Calculated properties

compound & symmetry & functional & remark & result & measured \\
\hline
NdPdSn & P-62m & r2SCAN & - & 400–700 nm absorption cross section per volume of a sphere in water in the small-particle limit 12 μm²/μm³; 700–1350 nm absorption cross section per volume of a sphere in water in the small-particle limit 3.7 μm²/μm³ & - \\
C₁₀H₁₈O₄Pb & P-1 & r²SCAN shifted to the HSE06 gap + spin-orbit coupling & - & direct absorption edge (α = 1 μm⁻¹) 5.37 eV; calculated blueshift of the absorption onset from the bandgap 0.07 eV; direct absorption edge (α = 10 μm⁻¹) 5.52 eV; 589 nm absorption coefficient due to k-conserving transitions 0.00 per μm; theoretical maximum power conversion efficiency of a 0.5 μm thick solar cell from direct absorption 0.0 % & - \\
FeCr2TiO6 & P1 & r²SCAN+U & - & conduction-band effective mass 5.60 mₑ & - \\
titanium diphosphate & C2/c & r2SCAN & - & average Bader volume of Ti 6.8 Å^3; average Bader volume of P 2.7 Å^3; average Bader volume of O 14.4 Å^3 & - \\
β-NaFeO2-type zinc germanium dinitride & - & r²SCAN shifted to the HSE06 gap & - & RI at 589 nm (along a) 2.30; index of refraction for b-polarized light (589 nm) 2.30; index of refraction along c at a wavelength of 589 nm 2.32 & ZnGeN2 (Pna21): refractive index = 2.34 (film, at 632.8 nm, in the basal plane, TM guided mode, assumed to be n_y), refractive index = 2.46 (film, at 632.8 nm, along c, ellipsometry) \\
CoP₂Sc₆ & P-62m & r2SCAN & - & mean imaginary part of the interband dielectric function from 800 to 2500 nm 28 & - \\
RbSnF5 & C2/c & r²SCAN shifted to the HSE06 gap & - & long-wavelength index of refraction 1.36; ε_inf 1.84; real part of the complex refractive index at 589 nm 1.36; Δn(λ → ∞) 0.013; birefringence value (Δn) at λ = 589 nm 0.014; νd 85 & - \\
MoSnV₄ & P4/mmm & r2SCAN & - & plasma frequency ωp 2.55 eV; Fermi velocity vF (rms) 2.43 ×10⁵ m/s; interconnect figure of merit ρλ 20.7 ×10⁻¹⁶ Ω m²; plasma frequency along the direction where it is lowest 1.50 eV; maximum Drude plasma frequency 2.94 eV; ρ0λ along the best axis 15.9 ×10⁻¹⁶ Ω m² & - \\
barium magnesium diphosphate & P2₁/c & r²SCAN shifted to the HSE06 gap & - & direct absorption edge (α = 1 μm⁻¹) 8.16 eV; calculated blueshift of the absorption onset from the bandgap 0.87 eV; direct absorption edge (α = 10 μm⁻¹) 8.89 eV; 589 nm absorption coefficient due to k-conserving transitions 0.00 per μm; theoretical maximum power conversion efficiency of a 0.5 μm thick solar cell from direct absorption 0.0 % & - \\
Dy₄O₁₂Zr₃ & P-1 & r2SCAN & 4f levels left out & energy above the ground-state hull 0.0 meV atom⁻¹; theoretical density 7.38 g cm⁻³ & - \\
Nb₄PdTa₃ & Pmmm & r2SCAN & - & electric field gradient Vzz at Pd 8.05 ×10²¹ V/m²; Pd-site field-gradient asymmetry parameter 0.63; modulus of the palladium nuclear quadrupole coupling e²Qq/h 128 MHz; highest zero-field quadrupole resonance frequency of the Pd nuclei 36.1 MHz & - \\
Mg6PtAg3 & P21/m & r2SCAN & - & formation enthalpy -0.33 eV/atom & - \\
AlS₃Te & P2₁/c & r²SCAN+rVV10 shifted to the HSE06 gap & - & n (λ = 589 nm, E at 51° to a) 1.32; index of refraction for b-polarized light (589 nm) 2.93; refractive index at 589 nm at 25° to the c axis 2.94 & - \\
AgInLaZn & F-43m & r2SCAN & - & mean net atomic charge of La from Bader analysis 1.36 e; mean net atomic charge of Ag from Bader analysis -0.70 e; mean net atomic charge of Zn from Bader analysis -0.43 e; mean net atomic charge of In from Bader analysis -0.22 e & - \\
FeGeO & Amm2 & r2SCAN & - & plasma frequency ωp 4.16 eV; Fermi velocity vF (rms) 5.81 ×10⁵ m/s; interconnect figure of merit ρλ 21.6 ×10⁻¹⁶ Ω m²; plasma frequency along the direction where it is lowest 1.02 eV; maximum Drude plasma frequency 5.74 eV; ρ0λ along the best axis 12.7 ×10⁻¹⁶ Ω m² & - \\
PtSnTi₆ & Pm-3 & r2SCAN & - & C11 252 GPa; C12 86.6 GPa; C44 61.2 GPa & - \\
FrCmO₂ & P6₃/mmc & r2SCAN & - & energy above the ground-state hull 0.0 meV atom⁻¹; theoretical density 10.15 g cm⁻³; total magnetization 0.00 μB per formula unit; energy of formation including the spin-orbit interaction -2.583 eV/atom & - \\
Cl₆Cs₂RuTl & Fm-3m & r²SCAN+rVV10 shifted to the HSE06 gap & - & 589 nm absorption coefficient due to k-conserving transitions 0.00 per μm; theoretical maximum power conversion efficiency of a 0.5 μm thick solar cell from direct absorption 5.6 % & - \\
CoLa₈NiRu₂ & P2/m & r2SCAN & - & Ni 3d electron count per atom (filled states) 8.9; centroid of the occupied Ni 3d PDOS (EF = 0) -2.26 eV; Ru 4d electron count per atom (filled states) 7.4; centroid of the occupied Ru 4d PDOS (EF = 0) -2.15 eV & - \\
K₃S₂Se₂Ta & Fmm2 & r²SCAN + spin-orbit coupling & - & valence-band spin splitting Δv 0.00 meV; spin-orbit-induced spin splitting in the conduction band 3 meV; conduction-band spin-splitting coefficient α 0.16 eV Å & - \\
Pd₆SbSn & P4/mmm & r2SCAN & - & lightness in the CIE L*a*b* color space 85; CIE a* 1; CIELAB b* 3; chroma C* 3 & - \\
EuK₂P₂S₇ & C2 & r²SCAN+rVV10 & - & site-projected magnetic moment of Eu 6.42 Bohr magnetons & - \\
ferrous tantalate & P4₂/mnm & r²SCAN+U shifted to the HSE06 gap & - & long-wavelength index of refraction 2.24; ε_inf 5.02; real part of the complex refractive index at 589 nm 2.33; Δn(λ → ∞) 0.075; birefringence value (Δn) at λ = 589 nm 0.091; direct absorption edge (α = 1 μm⁻¹) 3.09 eV & refractive index = 2.27 (tapiolite, at 671 nm) \\
GeTe₅Zr₄ & C2/m & r²SCAN+rVV10 & - & ρλ along the worst axis 100 ×10⁻¹⁶ Ω m² & - \\
Nd3Au6Sn5 & Pmmn & r2SCAN & - & Nd 5d electron count per atom (filled states) 2.3; centroid of the occupied Nd 5d PDOS (EF = 0) -2.51 eV; Au 5d electron count per atom (filled states) 9.6; centroid of the occupied Au 5d PDOS (EF = 0) -5.04 eV; Sn 5s electron count per atom (filled states) 1.5; centroid of the occupied Sn 5s PDOS (EF = 0) -7.72 eV & - \\
SrLa5Au6 & Cmmm & r2SCAN & - & formation enthalpy -0.83 eV/atom & - \\
Cm₂TeS₂ & P-3m1 & r²SCAN+rVV10 shifted to the HSE06 gap & - & long-wavelength index of refraction 2.76; ε_inf 7.61; real part of the complex refractive index at 589 nm 3.03; Δn(λ → ∞) 0.031; birefringence value (Δn) at λ = 589 nm 0.055; direct absorption edge (α = 1 μm⁻¹) 2.72 eV & - \\
Rb2SrPbBr6 & P21/c & r²SCAN+rVV10 & - & cell volume per atom 37.1 Å^3/atom & - \\
TlSr2MnO5 & P4/mmm & r²SCAN+U & - & calculated electronic band gap 1.37 eV & - \\
O₁₆P₄SbV₃ & Pm & r²SCAN+U & - & Weiss temperature 25 K & - \\
Hf₃Ir₂Zn₃ & P-62m & r2SCAN & - & DOS at EF with SOC 0.51 per eV per atom; cohesive energy per atom with spin-orbit coupling (SOC) 4.99 eV/atom & - \\
AgCu₂PdSc₄ & R-3m & r2SCAN & - & Sc 3d electron count per atom (filled states) 1.9; centroid of the occupied Sc 3d PDOS (EF = 0) -1.94 eV; Pd 4d electron count per atom (filled states) 9.3; centroid of the occupied Pd 4d PDOS (EF = 0) -3.80 eV; Cu 3d electron count per atom (filled states) 9.7; centroid of the occupied Cu 3d PDOS (EF = 0) -3.19 eV & - \\